* non-crystalline HfO$_2$ with 6.7 surface OH groups per square nanometer, reaction HfCl4 → HfCl3* + Cl* at a full inhibitor layer of benzotriazole (bound by benzotriazole + OH* → C6H4N3* + H2O; 4.2 per nm²), less one molecule per cell,, slab cell with a surface area of 1.19 nm²: optB88-vdW//r2SCAN+rVV10 (remark: not checked against measurements; from a constrained structure, not a true saddle; one patch of a glass that a learned potential made; the top may be a constrained point on the way into the layer) apparent activation energy relative to the separated reactants -0.43 eV, change in transition-state energy on inhibition, inhibited minus uninhibited, most favourable site on each surface 1.57 eV
* amorphous SiO2 with 4.1 OH per nm², reaction O-H* + Ru(EtCp)2 → O-Ru(EtCp)* + EtCpH (Ru(EtCp)2 = bis(ethylcyclopentadienyl)ruthenium) at a full inhibitor layer of (tert-butyl)(dimethylamino)dimethylsilane (bound by SiMe2(tBu)(NMe2) + H* → SiC6H15* + C2H7N; 2.1 per nm²), less one molecule per cell,, 1.45 nm² cell: optB88-vdW//r2SCAN+rVV10 (remark: not checked against measurements; a higher saddle may lie on the way; an unconfirmed saddle; one patch of a glass that a learned potential made; the slab has a lower form) apparent activation energy relative to the separated reactants 1.08 eV, activation barrier relative to the adsorbed state 2.33 eV
* bare TiN(100), reaction Co(CO)3(NO) → O* + C3CoNO3* at a full inhibitor layer of aniline (bound by aniline → C6H6N* + ½ H2; 4.5 per nm²), 1.78 nm² cell, gas at 10 Pa: transition-state theory on optB88-vdW//r2SCAN+rVV10 (remark: not checked against measurements; with estimated vibrations) Arrhenius E$_a$ of the reaction from the adsorbed state at 250 °C 2.10 eV, lg(k/s⁻¹) for the reaction starting from the adsorbed state, 250 °C -9.6, common logarithm of the rate coefficient for the reverse process (per second) at 250 °C -3.9, base-10 logarithm of the reactive sticking coefficient, 250 °C -23.7
* amorphous Si3N4 with 4.3 NH2 and 4.3 NH per nm², reaction N-H* + Hf(NMe2)4 → N-Hf(NMe2)3* + HNMe2 (Hf(NMe2)4 = tetrakis(dimethylamido)hafnium) at a full inhibitor layer of (3-aminopropyl)triethoxysilane (bound by APTES → SiC9H22NO3* + H*; 1.7 per nm²), 1.16 nm² cell, gas at 10 Pa: transition-state theory on r2SCAN+rVV10 (remark: not checked against measurements; an unconfirmed saddle; its edge-sharing tetrahedra may be unusually reactive; one patch of a glass that a learned potential made; the reference layer relaxed to a lower form; the separated products may be too high; the slab has a lower form; with estimated vibrations) log10(net TOF / s⁻¹) at 150 °C, without competing reactions -7.5, log10(net TOF / s⁻¹) at 250 °C, without competing reactions -7.5, log10(net TOF / s⁻¹) at 350 °C, without competing reactions -7.6
* bare ruthenium(0001), bis(cyclopentadienyl)nickel adsorbed on a full inhibitor layer of (dimethylamino)trimethylsilane (bound by SiMe3(NMe2) → SiC5H14N* + ½ H2; 1.9 per nm²), less one molecule per cell,, slab cell with a surface area of 1.57 nm²: transition-state theory on r2SCAN+rVV10 (remark: not checked against measurements; with estimated vibrations) Arrhenius parameter E$_a$ of molecular desorption at 250 °C 3.77 eV, log10 of the desorption prefactor of the molecularly adsorbed species in s⁻¹ at 250 °C 19.5, log10(k$_{des}$/s⁻¹) for molecular desorption at 150 °C -25.4, log10(k$_{des}$/s⁻¹) for molecular desorption at 250 °C -16.7, log10(k$_{des}$/s⁻¹) for molecular desorption at 350 °C -10.9
* bare cubic TaN(100), distorted, dichlorobis(cyclopentadienyl)hafnium adsorbed, 1.54 nm² slab cell, gas phase at 10 Pa: transition-state theory on rev-vdW-DF2//r2SCAN+rVV10 (remark: not checked against measurements; a structure isn't fully relaxed; its electronic state is in doubt; the ideal slab's distortion is peculiar to this cell) common logarithm of the fraction of sites occupied by the intact molecule at equilibrium at 250 °C, disregarding reactions 0.0
* bare tungsten(110), reaction Si(OH)(OtBu)3 → Si(OtBu)3* + OH* (Si(OH)(OtBu)3 = tris(tert-butoxy)(hydroxy)silane) at a full inhibitor layer of aniline (bound by aniline → C6H6N* + ½ H2; 2.7 per nm²), less one molecule per cell,, slab cell with a surface area of 1.48 nm²: optB88-vdW//r2SCAN+rVV10 (remark: not checked against measurements) ΔE, separated reactants → adsorbed products -0.09 eV
* bare copper(111), reaction [C8H17O3P]H* + Hf(NMe2)4 → [C8H17O3P]Hf(NMe2)3* + HNMe2 (Hf(NMe2)4 = tetrakis(dimethylamido)hafnium) at a full inhibitor layer of octylphosphonic acid (bound by OctPO3H2 → PC8H18O3* + ½ H2; 5.4 per nm²), less one molecule per cell,, 1.48 nm² slab cell, gas phase at 10 Pa: transition-state theory on rev-vdW-DF2//r2SCAN+rVV10 (remark: not checked against measurements; from a constrained structure, not a true saddle; the final products' energy is unknown; the reference layer relaxed to a lower form; with estimated vibrations) log10(net TOF / s⁻¹) at 150 °C, without competing reactions -56.4, log10(net TOF / s⁻¹) at 250 °C, without competing reactions -46.7, log10(net TOF / s⁻¹) at 350 °C, without competing reactions -40.0